formula	space group	functional	remark	result
BaSrAl8	Cmmm	PBE	doubtful	polycrystalline shear modulus in the Voigt-Reuss-Hill approximation 42.26 GPa; Hill Young's modulus EH 100.4 GPa; polycrystalline Poisson's ratio ν (Hill average) 0.188; polycrystalline longitudinal sound velocity 5.881 km/s; aggregate shear-wave velocity VS 3.645 km/s; elastic-constant Debye temperature TD 420.7 K
MoCu₂Al	F4̄3m, no. 216	SevenNet-0 (machine-learned potential)	-	polycrystalline shear modulus in the Voigt-Reuss-Hill approximation 18.48 GPa; Hill Young's modulus EH 53.50 GPa; c11 170.9 GPa; c12 168.5 GPa; c44 56.14 GPa; polycrystalline Poisson's ratio ν (Hill average) 0.447
Hg5STe4	R3m	Stillinger-Weber (force field)	-	polycrystalline shear modulus in the Voigt-Reuss-Hill approximation 15.48 GPa; Hill Young's modulus EH 41.79 GPa; c11 69.23 GPa; c12 36.69 GPa; c13 33.42 GPa; c33 71.71 GPa
Mg₃Zn₄O₇	Imm2, no. 44	rigid-ion Morse (force field)	-	polycrystalline shear modulus in the Voigt-Reuss-Hill approximation 34.39 GPa; Hill Young's modulus EH 95.25 GPa; polycrystalline Poisson's ratio ν (Hill average) 0.385; polycrystalline longitudinal sound velocity 6.411 km/s; aggregate shear-wave velocity VS 2.775 km/s; elastic-constant Debye temperature TD 409.3 K